Calculated properties

DD-PBE0 on HSE06 geometries predicts that the vacancy-hydrogen pair (V_Si–H_i) in zinc-blende Si0.5Ge0.5 (an ordered alloy, charge 0, spin 1/2, about Cs symmetry, nucleus: Ge with 4 Si at 2.40 to 2.41 Å, 3.96 Å from the atom with the most spin, mean of 2 alike) (remark: the isotropic part lacks core polarization) has a ⁷³Ge Fermi contact hyperfine interaction of -10.3 MHz and a ⁷³Ge anisotropic hf coupling A_aniso (A∥ = A_iso + 2A_aniso) of -2.19 MHz.
DD-PBE0 on HSE06 geometries gives the vacancy-oxygen pair (V_Ge–O_i) in diamond-cubic germanium (Fd-3m) (at the measured lattice, charge -1, spin 1/2, about Cs symmetry, nucleus: Ge with 3 Ge at 2.46 to 2.55 Å, 3.19 Å from the atom with the most spin) (remark: probably depends on the cell's size; sensitive to the k-mesh; the isotropic part lacks core polarization) a ⁷³Ge Fermi contact hyperfine interaction of -212 MHz and a ⁷³Ge anisotropic hf coupling A_aniso (A∥ = A_iso + 2A_aniso) of -5.10 MHz.